Simulation summary

| Crystal | Space group | System | Theory | Result | measured |
|---|---|---|---|---|---|
| Cd3ZnSe4 | P-43m | - | r2SCAN | density 5.474 g/cm³; average nearest-neighbour interatomic distance 2.542 Å; lattice constant a 6.018 Å; average distance from the Cd site to its 4 nearest neighbors 2.652 Å | - |
| InGaLu3N5 | Imm2 | - | r2SCAN | density 10.31 g/cm³; average nearest-neighbour interatomic distance 2.279 Å; lattice constant a 3.277 Å; unit-cell parameter b 4.696 Å; unit-cell parameter c 16.32 Å; average distance from the Lu site to its 6 nearest neighbors 2.332 Å | - |
| HgCa3F8 | Pm-3m | - | r2SCAN | density 4.759 g/cm³; average nearest-neighbour interatomic distance 2.368 Å; lattice constant a 5.485 Å; Ca–neighbour distance averaged over the 8 closest atoms 2.365 Å; Hg–neighbour distance averaged over the 8 closest atoms 2.407 Å | - |
| InTaSeCl4 | C2 | - | r2SCAN | density 4.234 g/cm³; average nearest-neighbour interatomic distance 2.456 Å; lattice constant a 11.50 Å; unit-cell parameter b 5.862 Å; unit-cell parameter c 6.738 Å; lattice angle β of the conventional cell 116.9 deg | - |
| CuSeO3 | P21/m | - | PBEsol | density 5.632 g/cm³; average nearest-neighbour interatomic distance 1.870 Å; lattice constant a 5.065 Å; unit-cell parameter b 7.376 Å; unit-cell parameter c 6.091 Å; lattice angle β of the conventional cell 99.09 deg | - |
| Hg3BeMg2Te6 | P3m1 | - | r2SCAN | density 6.005 g/cm³; average nearest-neighbour interatomic distance 2.730 Å; lattice constant a 4.519 Å; unit-cell parameter c 22.29 Å; average distance from the Hg site to its 4 nearest neighbors 2.817 Å | - |
| BiRu2Mn | Fm-3m | - | r2SCAN | density 12.19 g/cm³; average nearest-neighbour interatomic distance 2.742 Å; lattice constant a 6.333 Å; average distance from the Bi site to its 8 nearest neighbors 2.742 Å | - |
| PbAuAs | R3m | - | r2SCAN | density 8.250 g/cm³; average nearest-neighbour interatomic distance 2.494 Å; lattice constant a 4.191 Å; unit-cell parameter c 19.02 Å; average distance from the Pb site to its 4 nearest neighbors 2.715 Å | - |
| Ba2TiTaO6 | P4/mmm | - | r2SCAN | density 7.465 g/cm³; average nearest-neighbour interatomic distance 2.173 Å; lattice constant a 4.052 Å; unit-cell parameter c 8.122 Å; average distance from the Ti site to its 6 nearest neighbors 2.036 Å | - |
| Cu6Pt3NiCo2 | C2/m | - | r2SCAN | density 12.52 g/cm³; average nearest-neighbour interatomic distance 2.537 Å; lattice constant a 4.562 Å; unit-cell parameter b 7.905 Å; unit-cell parameter c 8.545 Å; lattice angle β of the conventional cell 100.4 deg | - |
| RhK2O2F | P-3m1 | - | r2SCAN | density 4.607 g/cm³; average nearest-neighbour interatomic distance 2.330 Å; lattice constant a 3.268 Å; unit-cell parameter c 9.048 Å; average distance from the K site to its 6 nearest neighbors 2.605 Å | - |
| AlFrS2 | C2/c | - | r2SCAN | density 4.003 g/cm³; average nearest-neighbour interatomic distance 2.634 Å; lattice constant a 7.641 Å; unit-cell parameter b 12.66 Å; unit-cell parameter c 5.812 Å; lattice angle β of the conventional cell 112.0 deg | - |
| Pt3Ti2 | I4/mmm | - | PBEsol | density 15.12 g/cm³; average nearest-neighbour interatomic distance 2.707 Å; lattice constant a 2.782 Å; unit-cell parameter c 19.32 Å; average distance from the Ti site to its 12 nearest neighbors 2.744 Å | - |
| Y2VPO8 | I-4m2 | - | r2SCAN | density 4.234 g/cm³; average nearest-neighbour interatomic distance 1.739 Å; lattice constant a 7.030 Å; unit-cell parameter c 6.154 Å; average distance from the P site to its 4 nearest neighbors 1.547 Å | - |
| antifluorite Li2Te | Fm-3m | -1% biaxial strain in the (001) plane | r2SCAN | density 3.449 g/cm³; average nearest-neighbour interatomic distance 2.807 Å; minimum first-shell distance around Li 2.807 Å; largest Li–ligand distance in the first coordination shell 2.807 Å; relative change in the (001) interplanar spacing 0.645 % | unstrained Li2Te (fluorite, Fm-3m): density 3.39 g/cm³ (X-ray) |
| TiRuFeGe | F-43m | +1.5% uniaxial strain along [001] | HSE06 | density 8.948 g/cm³; average nearest-neighbour interatomic distance 2.557 Å; minimum first-shell distance around Ge 2.557 Å; largest Ge–ligand distance in the first coordination shell 2.557 Å; average Poisson strain -0.378 % | - |